First-principles data

Compound & Space group & System & Functional & Result \\
\hline
monoclinic Si$_2$TeSe$_3$ & Cm, monoclinic & - & r2SCAN+rVV10 & hole effective mass at 17 degrees from the crystallographic c direction 1.1 m₀; effective hole mass parallel to b 1.2 m₀; hole effective mass at 17° from the a* axis 3.2 m₀ \\
CuAl2-type RhZr$_2$ & - & - & r2SCAN & unscreened Drude plasma frequency ħω_p 3.59 eV; lowest-energy plasmon 10.26 eV; total solar absorptance of an opaque surface 38 %; VLT (10 nm film) 19 %; hyperbolic bandwidth 0.00 eV; average imaginary part of the interband relative permittivity (800–2500 nm) 45 \\
cubic InAgMgLa & F$\bar{4}$3m, cubic & - & r2SCAN & real permittivity ε′ at 633 nm -7.5; ε″(633 nm) 22 \\
monoclinic Np$_2$TlRb$_3$Te$_6$ & C2/m, monoclinic & - & r2SCAN+rVV10 & volume 38.8 A^3/atom \\
orthorhombic Sn$_4$AuRb$_3$ & Pmmn, orthorhombic & - & r2SCAN + SOC & valence-band spin-splitting energy 0.00 meV; spin-splitting coefficient α$_{VB}$ 0.00 eV Å; spin-orbit-induced spin splitting in the conduction band 0.00 meV; CB spin-splitting coefficient α 0.00 eV Å \\
monoclinic Sn$_2$P$_3$O$_{10}$ & P2$_1$/m, monoclinic & Sn-119 Mossbauer data & r2SCAN & chemical isomer shift of tin relative to SnO$_2$ or CaSnO$_3$ 2.49 mm/s; electric quadrupole splitting at the tin nucleus 1.34 mm/s; electric field gradient V$_{zz}$ at Sn -15.7 ×10²¹ V/m²; EFG asymmetry parameter η at the Sn site 0.43 \\
X1-La$_2$SiO$_5$ & - & - & r2SCAN shifted to the HSE06 gap & energy at which direct absorption first reaches 1 per micrometre 6.43 eV; theoretical offset of the absorption onset above the band gap 0.20 eV; energy at which direct absorption first reaches 10 per micrometre 6.67 eV; α at 589 nm (direct transitions only) 0.00 per μm; ideal solar cell efficiency for a 0.5 μm thick absorber with direct absorption only 0.0 % \\
cubic ZnPtMgSc & F$\bar{4}$3m, cubic & - & r2SCAN & N(E$_F$) 0.48 per eV per atom \\
monoclinic InBiCs$_2$Br$_6$ & P2$_1$/c, monoclinic & - & r2SCAN+rVV10 & VB1–VB2 splitting 0.43 eV \\
tetragonal MoWGe$_4$ & P4/mmm, tetragonal & - & r2SCAN & volume-normalized absorption cross section of a small nanosphere in water (400–700 nm) 4.5 μm²/μm³; volume-normalized absorption cross section of a small nanosphere in water (700–1350 nm) 0.82 μm²/μm³ \\
tetragonal Ru$_3$MoV$_{12}$ & P4/mmm, tetragonal & - & r2SCAN & mean V Bader volume 11.4 Å3; mean Mo Bader volume 18.1 Å3; mean Ru Bader volume 19.3 Å3 \\
monoclinic AlSrH$_4$I & C2/m, monoclinic & - & HSE06 & theoretical direct gap E$_g$^dir 4.62 eV; theoretical E$_g$ (with SOC) 4.32 eV; theoretical smallest direct gap including spin–orbit coupling (SOC) 4.51 eV \\
monoclinic Sc$_2$RaF$_8$ & C2/m, monoclinic & - & r2SCAN & formation energy per atom -4.22 eV atom⁻¹ \\
orthorhombic IrLa$_3$O$_7$ & Cmcm, orthorhombic & - & r2SCAN & maximum integrated spin magnetization within an atomic sphere 0.82 Bohr magnetons; relative energy of the lowest-lying non-altermagnetic spin structure (lowest altermagnet taken as zero) -2.2 meV per magnetic atom \\
Co2VIn & P4/mmm & - & r2SCAN & shortest Co–V distance 2.48 angstrom; shortest Co–In distance 2.74 angstrom \\
InSn & P21/m & - & r2SCAN & N(E$_F$) 0.48 per eV per atom \\
C16H12I2N4 & P21/c & - & HSE06 & theoretical electronic band gap 2.21 eV \\
monoclinic Ga$_2$V$_2$Ta & C2/m, monoclinic & - & r2SCAN & imaginary dielectric function ε$_2$ (interband only) at 0.5 eV 52; imaginary dielectric function ε$_2$ (interband only) at 0.75 eV 45; imaginary dielectric function ε$_2$ (interband only) at 1 eV 38; imaginary dielectric function ε$_2$ (interband only) at 1.25 eV 35; imaginary dielectric function ε$_2$ (interband only) at 1.5 eV 31; imaginary dielectric function ε$_2$ (interband only) at 2 eV 23 \\
triclinic C$_{20}$H$_{18}$Fe$_3$N$_4$O$_{18}$ & P$\bar{1}$, triclinic & - & r2SCAN+rVV10 shifted to the HSE06 gap & static index of refraction (electronic only) 2.04; electronic part of the relative permittivity (ε$_{el}$) 4.16; long-wavelength Δn 0.625; birefringence at 589 nm 2.013; energy at which direct absorption first reaches 1 per micrometre 1.77 eV; theoretical offset of the absorption onset above the band gap 0.01 eV \\
trigonal TcNaKBr$_6$ & P$\bar{3}$1c, trigonal & - & r2SCAN+rVV10 & electron effective mass 12.00 m₀ \\
tetragonal Zr$_8$Hf & I4/mmm, tetragonal & - & r2SCAN & number of interstitial electrons per formula unit 0.02 \\
trigonal SnCa$_2$S$_3$ & P$\bar{3}$m1, trigonal & - & r2SCAN + SOC & valence-band spin-splitting energy 0.00 meV; spin-splitting coefficient α$_{VB}$ 0.00 eV Å; spin-orbit-induced spin splitting in the conduction band 0.00 meV; CB spin-splitting coefficient α 0.00 eV Å \\
kieserite-type NiSeO$_4$·H$_2$O & - & - & r2SCAN+U shifted to the HSE06 gap & energy at which direct absorption first reaches 1 per micrometre 5.51 eV; theoretical offset of the absorption onset above the band gap 0.43 eV; energy at which direct absorption first reaches 10 per micrometre 6.23 eV; α at 589 nm (direct transitions only) 0.00 per μm; ideal solar cell efficiency for a 0.5 μm thick absorber with direct absorption only 0.0 % \\
cubic MnV$_3$ & Pm$\bar{3}$n, cubic & - & r2SCAN & mean V Bader volume 12.0 Å3; mean Mn Bader volume 16.1 Å3 \\